First-principles data

Crystal  Space group  Case  Theory  Remark  Result
SnSeS4  P2/m, #10  -  LDA  -  softest optical mode frequency at q = 0 (negative if unstable) 77.36 cm-1
Ti3WAu2  P4/mmm, #123  -  MACE-MPA-0 (machine-learned potential)  -  softest optical mode frequency at q = 0 (negative if unstable) 57.81 cm-1
BaSrCdSb2  Cmc21  -  r2SCAN  -  softest optical mode frequency at q = 0 (negative if unstable) 50.65 cm-1
Cu4Bi  I4/m, #87  -  HSE06  -  softest optical mode frequency at q = 0 (negative if unstable) 78.84 cm-1
TiAg2  P4/nmm, #129  -  EAM (force field)  -  softest optical mode frequency at q = 0 (negative if unstable) 58.60 cm-1
PtPd2  Cmcm, #63  -4.5% uniaxial deformation along [001]  HSE06  -  softest optical mode frequency at q = 0 (negative if unstable) 93.31 cm-1
BiSeO  I4/mmm  -  r2SCAN  -  softest optical mode frequency at q = 0 (negative if unstable) 50.72 cm-1
NbTiSi4  C2/m, #12  -  HSE06  -  softest optical mode frequency at q = 0 (negative if unstable) 171.0 cm-1
hexagonal close-packed titanium  -  biaxially strained by +2.4% in the (10-10) plane, cell otherwise fixed  PET-MAD-S 1.6 (machine-learned potential)  -  softest optical mode frequency at q = 0 (negative if unstable) 119.9 cm-1
Au3Cu  Pm-3m  -3% uniaxial strain along [111]  EAM (force field)  -  softest optical mode frequency at q = 0 (negative if unstable) 80.33 cm-1
HfAl5  Cmmm  +2% uniaxial strain along [001]  PET-OMat-S (machine-learned potential)  -  softest optical mode frequency at q = 0 (negative if unstable) 152.1 cm-1
Cu2CdTiS2Se2  Fmm2, #42  -  PET-OMat-S+D3(BJ) (machine-learned potential)  -  softest optical mode frequency at q = 0 (negative if unstable) 46.55 cm-1
V2RhC  P6_3/mmc, #194  -  MACE-MPA-0 (machine-learned potential)  -  softest optical mode frequency at q = 0 (negative if unstable) 63.98 cm-1
ZrVI6  P-31m, #162  -  rVV10  not the ground state  softest optical mode frequency at q = 0 (negative if unstable) 42.49 cm-1
Zr4P2Se3S  Pm  -1.5% uniaxial strain along [100]  rVV10  -  softest optical mode frequency at q = 0 (negative if unstable) 86.04 cm-1
Au2BrI  P-42_1m, #113  pressurized to 2 GPa  PET-MAD-S 1.6+D3(BJ) (machine-learned potential)  -  softest optical mode frequency at q = 0 (negative if unstable) 30.91 cm-1
NbWTe4  P2/m, #10  -  rVV10  -  softest optical mode frequency at q = 0 (negative if unstable) -57.80 cm-1
MoTa2W3  P2/m, #10  -  PBEsol  -  softest optical mode frequency at q = 0 (negative if unstable) 108.4 cm-1; λe-ph 0.211; mean free path of electrons at 300 K 20.32 nm
Hf3RuCd2  P4/mmm, #123  -  PET-OMat-S (machine-learned potential)  -  softest optical mode frequency at q = 0 (negative if unstable) 52.18 cm-1
La6Cu2SiGeSe14  P3  -3.6% uniaxial strain along [1-100], other dimensions held  r2SCAN  -  softest optical mode frequency at q = 0 (negative if unstable) 42.12 cm-1
CsK2ScP2O8  P-3m1, #164  -  PBEsol  -  softest optical mode frequency at q = 0 (negative if unstable) 53.40 cm-1; mean electronic dielectric constant ε∞ 3.066; zero-frequency electronic refractive index (directional average) 1.751; optical birefringence (extraordinary minus ordinary) -0.042
In3AlP3As  Amm2, #38  ε_biax = -2.4% in the (010) plane  r2SCAN  -  softest optical mode frequency at q = 0 (negative if unstable) 50.78 cm-1; mean electronic dielectric constant ε∞ 9.174; zero-frequency electronic refractive index (directional average) 3.029
2H-niobium(IV) sulfide  -  -  LDA  -  softest optical mode frequency at q = 0 (negative if unstable) 44.95 cm-1
diantimony trioxide (Sb2O3)  P2_1/c, #14  ε_biax = -2.4% in the (010) plane  HSE06+D3(BJ)  -  softest optical mode frequency at q = 0 (negative if unstable) 19.96 cm-1